Calculated properties

## the gas-phase dissociation RhBr2 → RhBr + Br
PBE0-D3(BJ)//ωB97X-D3(BJ) results
remark: not checked against measurements
BDE at 0 K: 2.67 eV

## unsupported 8-cation-layer (011) slab cleaved from ferroelectric o-Hf0.5Zr0.5O2 (Pca21), polarization along the c axis, alternating Hf/Zr layers, per 37 Å² surface cell: 3 adsorbed H2O per side, 1 H⁺ moved from the positive to the negative side
r2SCAN+rVV10 results
remark: not checked against measurements
surface stress along the 5.25 Å cell edge (tensile positive): -0.53 N/m
in-plane surface stress normal to the 5.25 Å lattice vector (positive = tensile): 0.87 N/m
shear surface stress along the 5.25 Å cell edge (absolute value): 0.10 N/m

## an O vacancy with added N near the interface of amorphous Al2O3 on amorphous InGaZnO4, 0.6 Å into the amorphous Al2O3 from interface 1
DFT (r2SCAN) results
remark: one site in one model; a metastable level in HSE06; the glass itself may hold the carrier; the same calculation in HSE06 missed its lab check
0/-1 CTL referenced to the VBM of amorphous InGaZnO4: 0.89 eV

## an isolated pair of neutral Ne and Zn atoms, lowest electronic state found, classical scattering by the repulsive part of the potential, by centre-of-mass energy
scalar-relativistic r2SCAN results
remark: not checked against measurements
momentum-transport cross section for collisions at 100 eV: 2.67 Å²
momentum-transport cross section for collisions at 300 eV: 1.54 Å²
momentum-transport cross section for collisions at 1000 eV: 0.721 Å²
momentum-transport cross section for collisions at 3000 eV: 0.330 Å²

## intermediate in the gas-phase exchange of ligands between ScBr3 and AlCl3 to give ScBr2Cl and AlBrCl2, in the singlet state, with the new bonds and those yet to be cleaved
PBE0-D3(BJ)//ωB97X-D3(BJ) results
remark: not checked against measurements
H_rel (298 K, separated reactants as zero): -161.7 kJ/mol

## CaF2 in Fm-3m, O on F's site, in its lowest form at each charge
hybrid DFT (HSE06) results
remark: a doubtful state; the supercell may bias an open shell's anisotropy; not checked against measurements
defect level E(+1/0) − E_v, hydrostatic strain with ΔV/V₀ = -1.5%: 2.172 eV
defect level E(+1/0) − E_v, hydrostatic strain with ΔV/V₀ = +1.5%: 2.256 eV
E_v-referenced +1/0 charge-state transition energy at -2% biaxial strain in the (001) plane, most favourable orientation: 2.095 eV
E_v-referenced +1/0 charge-state transition energy at +2% biaxial strain in the (001) plane, most favourable orientation: 2.204 eV
(+1/0) charge transition level above the VBM at -1% strain under uniaxial stress along [110], most favorable defect orientation: 2.198 eV
(+1/0) charge transition level above the VBM at +1% strain under uniaxial stress along [110], most favorable defect orientation: 2.231 eV

## amorphous LaAlO3, reaction La-O + H2O → La-OH + H-O of one molecule with one La-O bond, at one 2.67 Å bond picked as typical, with the attacked La bonded to 7 O, and the leaving O to 1 Al and 3 La at angles of 100°, 102° and 103° to the bond
rev-vdW-DF2 on r2SCAN+rVV10 geometries results
remark: the same calculation in r2SCAN+rVV10 missed its lab check on reaction energies; a learned potential made the glass; other bonds change too; the search is unsure in glasses with a metal; the molecule falls apart with no barrier; includes a lasting rearrangement of the glass
E(product) − E(empty glass) − E(free molecule): -0.23 eV

## one Rh atom on free-standing pristine monolayer h-BN, at 4% biaxial tension, adsorption configuration, supercell of 72 atoms excluding the adatom
HSE06+rVV10 on r2SCAN+rVV10 geometries results
highest occupied level relative to vacuum on the atom side: -5.15 eV
absolute LUMO level on the vacuum scale, atom side: -2.51 eV

## Al(111) with 25% of its top-layer atoms replaced by Ta
DFT (PBEsol) results
remark: the added element's arrangement is assumed
electron work function: 4.2 eV

## surface-bound CH3CCH on aluminum-terminated Al3Ta(110)
optB88-vdW//rev-vdW-DF2 results
remark: the same calculation in rev-vdW-DF2 missed its lab check
adsorption energy E_ads (negative = bound): -1.67 eV
formation energy (reference species: CH4(g), H2(g)): 3.10 eV

## two-atom system of uncharged Al and Zr in free space, lowest-lying electronic state obtained
scalar-relativistic r2SCAN results
E_HOMO at R = 0.2 Å: -2.80 eV
E_HOMO at R = 0.25 Å: -3.84 eV
E_HOMO at R = 0.3 Å: -3.79 eV
E_HOMO at R = 0.35 Å: -3.30 eV
E_HOMO at R = 0.4 Å: -2.87 eV
E_HOMO at R = 0.45 Å: -2.36 eV

## Si–H bond-breaking reaction between the F⁻ anion and SiF3-H with water as solvent, microsolvated by 3 extra waters, 1 mol/L etchant, associative route, not the most favorable path found
LC-ωPBE-D3(BJ)/SMD//B3LYP-D4 results
remark: this method missed its lab check; rough, as a constrained structure stands in for a saddle
Δ‡G at 25 °C (greatest increase from the reactants or any preceding local minimum): 75.7 kJ/mol

## Al-covered Ru(10-15) surface (atomic Al adlayer), cell cross-section 1.35 nm^2
rev-vdW-DF2 results
remark: not checked against measurements
average formation energy per adsorbed species at 0.7 per square nanometre, referred to solid aluminum: -1.88 eV
average formation energy per adsorbed species at 3.0 per square nanometre, referred to solid aluminum: -1.86 eV
average formation energy per adsorbed species at 5.9 per square nanometre, referred to solid aluminum: -1.84 eV
average formation energy per adsorbed species at 11.8 per square nanometre, referred to solid aluminum: -1.56 eV
average formation energy per adsorbed species at 14.8 per square nanometre, referred to solid aluminum: -1.28 eV
average formation energy per adsorbed species at 17.7 per square nanometre, referred to solid aluminum: -1.06 eV

## 4H-silicon carbide, S-on-Si substitution (S_{Si}), 4H polytype, charge +2, on the Si site with 4 C at 1.88 to 1.89 Å, atom: C with 1 S at 1.80 Å and 3 Si at 1.95 to 1.96 Å, 1.8 Å from the defect
r2SCAN ΔSCF results
remark: such values missed their lab check
C 1s binding energy shift with respect to the corresponding site in the pristine bulk: 2.31 eV
C 1s BE shift referenced to the mean over C sites in the pristine host: 2.28 eV
initial-state term of ΔE_B(C 1s) (defective minus perfect crystal, same site): 2.50 eV
ΔE_B(C 1s) due to final-state effects (vs. the same site in the pristine host): -0.19 eV

## HfBr4 on Si(100)-(2×1) bearing an OH–H pair on every dimer in the same-side (non-alternating) arrangement along the row, associative (non-dissociative) adsorption at 0.85 nm⁻²
r2SCAN+rVV10 results
remark: not checked against measurements
adsorption energy (negative if bound): -1.17 eV

## amorphous SiO2 with 4.1 OH per nm², reaction [C4H9O3P]H* + RuCp2 → [C4H9O3P]Ru(C5H5)* + CpH (RuCp2 = bis(cyclopentadienyl)ruthenium) at a full inhibitor layer of butylphosphonic acid (bound by BuPO3H2 + OH* → PC4H10O3* + H2O; 3.4 per nm²), less one molecule per cell,, 1.45 nm² cell, gas at 10 Pa
transition-state theory on HSE06-D3(BJ)//r2SCAN+rVV10 results
remark: not checked against measurements; one patch of a glass that a learned potential made; the slab has a lower form; with estimated vibrations
k_B T² d ln k/dT for the reaction from the adsorbed state at 250 °C: 2.30 eV
log10(k/s⁻¹) from the adsorbed state at 250 °C: -10.6
log10 of the back-reaction rate constant in s⁻¹ at 250 °C: 2.2
Arrhenius activation energy of the gaseous product's desorption step, 250 °C: 1.41 eV
log10 k_des (k_des in s⁻¹) for the gaseous product at 250 °C: 4.4
log10 of the reaction probability per impingement at T = 250 °C: -18.5

## free-standing (011) slab of monoclinic (P21/c) HfO2 with 5 cation layers, clean surface
r2SCAN+rVV10 results
remark: not checked against measurements
layer-averaged bond length for cation layer 1 (layer 1 at the face with the higher vacuum level): 2.050 angstrom
layer-averaged bond length for cation layer 2 (layer 1 at the face with the higher vacuum level): 2.100 angstrom
layer-averaged bond length for cation layer 3 (layer 1 at the face with the higher vacuum level): 2.123 angstrom
layer-averaged bond length for cation layer 4 (layer 1 at the face with the higher vacuum level): 2.119 angstrom
layer-averaged bond length for cation layer 5 (layer 1 at the face with the higher vacuum level): 2.062 angstrom

## Pca21-phase Hf0.5Zr0.5O2 doped with 6.25% Ga and 6.25% Sc (cation-site basis) and containing 3.12% compensating O vacancies (O-site basis), fully relaxed, one Hf14Zr14Ga2Sc2O62 SQS, lowest unconstrained polarization switching pathway found for 32 f.u.
DFT (r2SCAN) results
remark: not checked against measurements; a more distorted form of the stress-free polar phase is lower
switching barrier E_b: 31.8 meV per formula unit

## surface-bound SiI3CH2CHCH2 on silicon-terminated CoSi2(111)
detailed balance with unit sticking on r2SCAN+rVV10//rev-vdW-DF2 results
remark: the same calculation in rev-vdW-DF2 missed its lab check on binding energies
log₁₀ of the desorption rate coefficient in s⁻¹ at 200 °C: 7.2
log₁₀ of the desorption rate coefficient in s⁻¹ at 300 °C: 9.4
log₁₀ of the desorption rate coefficient in s⁻¹ at 400 °C: 10.9

## aqueous conversion of [Ni(C2O4)2(H2O)2]²⁻ (octahedral, triplet, ligand bound by 4 carboxyl O) to [Ni(C2O4)2(H2O)]²⁻ (square pyramidal, triplet, ligand bound by 4 carboxyl O), balanced by liquid water; ligand, in any protonation state: oxalate
PBE0-D3(BJ)/SMD//B3LYP-D4 with no outer waters results
remark: not checked against measurements
ΔG° at 25 °C: 11.8 kJ/mol

## gas-phase reaction Si(OMe)3(O2CH) → Si(OMe)3 + O2CH
a collision-limit estimate on r2SCAN-D4//PBE0-D3(BJ) results
remark: not checked against measurements
upper limit of log10 k∞ (k∞ in s⁻¹) at 200 °C: -33.5
upper limit of log10 k∞ (k∞ in s⁻¹) at 300 °C: -24.3
upper limit of log10 k∞ (k∞ in s⁻¹) at 400 °C: -17.8

## Fe3Al2Si4 in Cmcm, r2SCAN structure, axes a < c < b
HSE06 + Boltzmann transport with a constant mean free path results
remark: the same calculation in r2SCAN missed its lab check; so anisotropic that a polycrystal's value can lie far from the mean; numerically unsure, as it hardly conducts in one direction
weak-field ordinary Hall coefficient at 295 K with the magnetic field along the a axis: 69.8 ×10⁻¹⁰ m³/C
normal Hall coefficient at 295 K (low field along b, negative for n-type conduction): 5.03 ×10⁻¹⁰ m³/C
R_H (ordinary, B → 0, B ∥ c, T = 295 K, negative if electron-like): 6.32 ×10⁻¹⁰ m³/C
low-field ordinary Hall constant at 295 K, averaged over field directions (positive if hole-like): 27.0 ×10⁻¹⁰ m³/C

## gas-phase reaction AlH2Me → AlH + CH4
transition-state theory on ωB97M-V//PBE0-D3(BJ) results
remark: not checked against measurements
log10 of the high-pressure-limit rate constant in s⁻¹ at 200 °C: -20.9
log10 of the high-pressure-limit rate constant in s⁻¹ at 300 °C: -14.7
log10 of the high-pressure-limit rate constant in s⁻¹ at 400 °C: -10.4

## CuSe2 in Pnnm, r2SCAN structure, axes c < a < b
r2SCAN + SOC + Boltzmann transport with a constant relaxation time results
remark: the same calculation in r2SCAN missed its lab check on Hall coefficients for a constant mean free path
weak-field ordinary Hall coefficient at 295 K with the magnetic field along the a axis: 1.43 ×10⁻¹⁰ m³/C
normal Hall coefficient at 295 K (low field along b, negative for n-type conduction): 2.54 ×10⁻¹⁰ m³/C
R_H (ordinary, B → 0, B ∥ c, T = 295 K, negative if electron-like): 3.46 ×10⁻¹⁰ m³/C
low-field ordinary Hall constant at 295 K, averaged over field directions (positive if hole-like): 2.48 ×10⁻¹⁰ m³/C

## ScAl7N8 in Cm, Ba on Sc's site, an ordered alloy
DD-RSH-CAM results
remark: this method missed its lab check on levels
ZPL energy for electron capture by the 0 charge state: 3.50 eV
Franck–Condon shift for electron capture at charge 0: 0.90 eV
⟨ħω⟩ (e⁻ capture, initial q = 0): 68 meV
HR factor S, lower limit (e⁻ capture, charge state 0): 13.3
classical barrier for nonradiative electron capture in the 0 charge state: 1.87 eV
peak photon energy emitted if electron capture by the 0 charge state is radiative: 2.60 eV

## uncovered (100) face of copper, O atom (bonded to 4 Cu of the surface) of reacted O3 (split into O (on Cu) and O2 (on Cu)), adsorbed at an areal density of 0.99/nm²
RPBE ΔSCF on r2SCAN+rVV10 geometries results
remark: not checked against measurements; other products may be lower
O 1s core-level shift vs. O-bonded O in gaseous O3 (adsorbate-free surface work function added to the binding energy): -8.09 eV

## gas-phase reaction C2H4 → CH2CH + H
a collision-limit estimate on r2SCAN-D4//PBE0-D3(BJ) with Lindemann falloff results
remark: not checked against measurements
common logarithm of an upper bound to k in s⁻¹ at 300 °C, N2 bath gas at 100 Pa: -24.9

## monoclinic ZrO2(010) between TiN(001) electrodes with 5.5 more O per nm², O atom (bonded to 1 Ti at 1.98 Å and 2 Zr at 2.08 to 2.17 Å; 0.9 Å from the defect's centre; 2.0 Å into the monoclinic ZrO2(010) from the electrode's outer plane) at an O vacancy (2.0 Å into the monoclinic ZrO2(010) from the electrode's outer plane) in a stack
DFT (r2SCAN) results
remark: one small model of the interface; includes a wider rearrangement of the stack; atoms move off their sites; the defect has rebonded away from its first site
ground-state Bader charge of O: -1.32 e
number of extra electrons on the core-ionised atom in bands within approximately 1 eV of the Fermi level: 0.00

## the reaction SiBr3Cl* → SiBr2Cl* + Br* on Si-terminated Mo3Si(110)
rev-vdW-DF2 results
remark: DFT didn't follow the whole path
d_TS(Si-Br), breaking bond: 2.35 angstrom
rigid-slab imaginary frequency at the first-order saddle point, given as a positive number: 68 cm-1
transition-state net Bader charge of the adsorbate: -0.22 e
E_ZPE(TS) − E_ZPE(IS): -0.02 eV

## fluorinated α-Al2O3(0001), with 15.3 bridging F per nm², band of the antisymmetric Al-F stretch of F bonded to two Al (mixed with the motion of the slab's own bonds; skeletal bend at Al bonded to three F and three O; the lower in wavenumber of 2 such; 8 modes per cell), supercell cross-section 1.4 nm²
rev-vdW-DF2 results
remark: not checked against measurements; less sure, as it couples to atoms that were held
integrated IR absorption intensity per cell, polarised along the surface normal: 0.0 km/mol

## nickel monosilicide in Pnma, unsupported (010) film with a thickness of 0.67 nm, made, number of atomic layers N = 4
RPBE on rescaled r2SCAN geometries results
N(E_F): 0.392 states/(eV atom)

## amorphous Si3N4 film surface with NH2 and NH site densities of 4.3 and 4.3 nm⁻², respectively, reaction N-H* + Ru(EtCp)2 → N-Ru(EtCp)* + EtCpH (Ru(EtCp)2 = bis(ethylcyclopentadienyl)ruthenium) at a full inhibitor layer of butylamine (bound by BuNH2 → C4H11N*; 1.7 per nm²), in-plane cell area 1.16 nm², pressure of the gas 10 Pa
transition-state theory on rev-vdW-DF2//r2SCAN+rVV10 results
remark: not checked against measurements; its edge-sharing tetrahedra may be unusually reactive; one patch of a glass that a learned potential made; the slab has a lower form; with estimated vibrations
Arrhenius activation energy of the gaseous product's desorption step, 250 °C: 0.78 eV
log10 k_des (k_des in s⁻¹) for the gaseous product at 250 °C: 10.9